monoclinic hafnium oxide, Cr dopant on a Hf site, charge +1, spin 1/2, about C1 symmetry, nucleus: O with 1 Cr at 1.77 Å and 2 Hf at 2.15 to 2.19 Å, 1.77 Å from the atom with the most spin by DD-PBE0 on HSE06 geometries -> ¹⁷O isotropic hyperfine coupling constant 3.41 MHz, oxygen-17 anisotropic hyperfine constant b, defined by A∥ = a + 2b -12.4 MHz, ¹⁷O nuclear quadrupole coupling e²Qq/h -3.86 MHz, spin density integrated over the atom's Voronoi cell 0.014 electrons
low quartz (silica), complex formed by an O-site vacancy and a F dopant on an O site, charge 0, spin 1/2, about C1 symmetry, nucleus: O with 2 Si at 1.61 to 1.62 Å, 3.19 Å from the atom with the most spin by DD-PBE0 on HSE06 geometries -> ¹⁷O isotropic hyperfine coupling constant -18.9 MHz, oxygen-17 anisotropic hyperfine constant b, defined by A∥ = a + 2b -2.18 MHz, ¹⁷O nuclear quadrupole coupling e²Qq/h -5.57 MHz, spin density integrated over the atom's Voronoi cell 0.033 electrons